{"compound": "Ga3AlN4", "space_group": "Pm", "method": "a fit to the RPA's screening (on r2SCAN's bands)", "inverse range of the dielectric screening [Å⁻¹]": 1.42}
{"compound": "chalcopyrite magnesium silicon arsenide", "method": "AMSET without the carriers' screening of phonons (r2SCAN's bands fitted to HSE06's, with spin-orbit coupling)", "polar optical phonon (POP) fraction of intrinsic electron scattering at 900 K [%]": 93, "n-type power factor anisotropy at 900 K (AMSET, best-axis peak over worst-axis value at the same doping)": 1.4, "n-type PF_max at 900 K (AMSET, best axis) [μW/(cm K²)]": 40.1, "electrical conductivity σ calculated with AMSET for 10¹⁹ cm⁻³ electron doping at 900 K [S/cm]": 84, "electron mobility at n = 10¹⁹ cm⁻³ and 900 K (AMSET) [cm²/(V s)]": 52}
{"compound": "Sr3Y2Ge3O12", "space_group": "Ia-3d", "method": "DFT-r2SCAN", "rigidity modulus [GPa]": 56, "E [GPa]": 145}
{"compound": "chromium antimonate", "space_group": "Cmmm", "method": "r2SCAN+U", "maximum local moment m_max [μB]": 2.44, "net magnetization [T]": 0.00, "lowest energy among non-FM spin configurations, referenced to FM [meV per magnetic atom]": -2}
{"compound": "Al2BiAs", "space_group": "I-42d", "system": "(001) face", "method": "r2SCAN+rVV10", "specific surface energy [J/m2]": 0.92}
{"compound": "Tl3In5Se8", "space_group": "P422", "method": "r2SCAN+rVV10", "mean atomic volume [Å³/atom]": 27.7}
{"compound": "Pt7AgSb2", "space_group": "I4/mmm", "method": "DFT-r2SCAN", "B0 [GPa]": 187}
{"compound": "TlLaS2", "space_group": "R-3m", "method": "r2SCAN+rVV10", "max. principal κL (300 K, BTE, r2SCAN) [W/m·K]": 2.05}
{"compound": "La2Rh", "space_group": "Pnma", "system": "spin-orbit: if heavy", "method": "isotropic Eliashberg theory in r2SCAN", "superconducting Tc within the isotropic approximation to Eliashberg theory [K]": 2.4}
{"compound": "In5Bi2Te", "space_group": "I4/mcm", "system": "no spin", "method": "r2SCAN+rVV10", "mean atomic volume [Å³/atom]": 28.5}
{"compound": "Cu3Se2S", "space_group": "Cmcm", "method": "Boltzmann equation in r2SCAN", "mode-averaged phonon linewidth normalized by frequency at room temperature with the r2SCAN meta-GGA [%]": 3.7}
{"compound": "CaNiSi2", "space_group": "Cmcm", "method": "DFT-r2SCAN", "B0 [GPa]": 102}
{"compound": "Nb2SbS2", "space_group": "P2_1/m", "method": "r2SCAN, from the Fermi surface", "average Drude plasma frequency [eV]": 2.35}
{"compound": "Tm2CoIn8", "space_group": "P4/mmm", "method": "DFT-PBEsol", "B0 [GPa]": 73}
{"compound": "AuGaSn", "space_group": "P4/nmm", "method": "DFT-r2SCAN", "B0 [GPa]": 79}
{"compound": "Ga2GeO5", "space_group": "P-1", "method": "DFT-r2SCAN", "κph,a (300 K, r2SCAN BTE) [W/m·K]": 10.52, "r2SCAN lattice thermal conductivity κL in the b direction at room temperature from the phonon Boltzmann equation [W/m·K]": 8.59, "lattice thermal conductivity along [001] at room temperature obtained by solving the BTE with r2SCAN force constants [W/m·K]": 10.39, "cutoff MFP giving half of the total lattice thermal conductivity at room temperature by the BTE with the r2SCAN meta-GGA [nm]": 96.6, "Tr(κL)/3 of the isotopically pure material at room temperature (BTE, r2SCAN functional) [W/m·K]": 9.79, "fractional four-phonon contribution to the inverse lifetime of heat-carrying phonons at room temperature from Boltzmann transport theory at the r2SCAN level [%]": 3.8}
{"compound": "ZrNb3C4", "space_group": "R-3m", "method": "anisotropic Eliashberg theory in PBEsol", "Tc (aniso. Eliashberg) [K]": 9.6}
{"compound": "Ti2Ge3", "space_group": "Cmce", "system": "(150) face", "method": "DFT-r2SCAN", "specific surface energy [J/m2]": 1.35}
{"compound": "gold", "space_group": "Im-3m", "method": "r2SCAN, with independent particles", "film k at 365 nm": 1.81, "real part of the film's complex refractive index at 365 nm": 1.55}
{"compound": "cadmium metavanadate", "space_group": "C2/m", "method": "HSE06, of the electrons alone, at long wavelengths", "refractive index anisotropy (Δn)": 0.151, "refractive index (RI)": 1.937}
{"compound": "cubic antiperovskite La3AlN", "method": "phonons alone in r2SCAN, at 300 K", "electron MFP at room temperature [nm]": 6.0, "resistivity due to electron-phonon scattering at room temperature [micro-ohm cm]": 39.58}
{"compound": "langasite-type La3Ga5SnO14", "method": "DFT-r2SCAN", "net spin moment [μB per atom]": 0.00}
{"compound": "Ca2TiWO6", "space_group": "P2_1/c", "method": "r2SCAN+U", "formation enthalpy [eV per atom]": -3.03}
{"compound": "Ag2ZnSiO4", "space_group": "Pc", "system": "temperature: 300", "method": "DFT-HSE06", "lattice thermal conductivity along the most conductive direction at room temperature from the Boltzmann transport equation with HSE06 [W/m·K]": 1.06, "isotopically pure mean κL at room temperature (HSE06, BTE) [W/m·K]": 0.98, "Γ_4ph/Γ_total of heat-carrying modes (300 K, BTE, HSE06) [%]": 32.0, "mean free path above which phonons carry half of the heat at room temperature (Boltzmann transport, HSE06) [nm]": 13.4, "a-axis lattice thermal conductivity at room temperature (BTE, HSE06) [W/m·K]": 1.05, "phononic thermal conductivity κph parallel to the crystallographic b axis at room temperature from the BTE at the HSE06 level [W/m·K]": 0.88}
{"compound": "MnFe2Ge2", "space_group": "Pmma", "system": "(010) surface", "method": "DFT-r2SCAN", "specific surface energy [J/m2]": 1.47}
{"compound": "thallium tin triiodide", "space_group": "Cmcm", "method": "DFT-HSE06", "net spin moment [μB per atom]": 0.00}
{"compound": "TlBr2", "space_group": "Pnna", "method": "optB86b-vdW", "formation enthalpy [eV per atom]": -0.60}
{"compound": "Rh3Sb", "space_group": "Pm-3m", "method": "DFT-r2SCAN", "rigidity modulus [GPa]": 113, "E [GPa]": 291}
{"compound": "rock-salt indium(III) phosphide", "space_group": "Fm-3m", "method": "DFT-r2SCAN", "B0 [GPa]": 85, "experiment": "bulk modulus 130 GPa (6-coordinate, high-pressure phase)"}
{"compound": "La3Pt4", "space_group": "R-3", "method": "r2SCAN+D4", "bandwidth of hyperbolic dispersion [eV]": 0.00, "C*ab": 4, "CIELAB lightness": 76, "CIELAB a*": 1, "b*": 4, "minimum plasma energy over polarizations [eV]": 2.09}
{"compound": "ZrCu4Si2", "space_group": "P42/mnm", "method": "revTPSS", "net spin moment [μB per atom]": 0.00}
{"compound": "MgMnTe2", "space_group": "R-3m", "method": "DFT-r2SCAN", "calculated density [g/cm³]": 5.40, "energy above the lowest-energy combination of other phases [meV per atom]": 92, "cohesive energy Ec [eV per atom]": 3.11}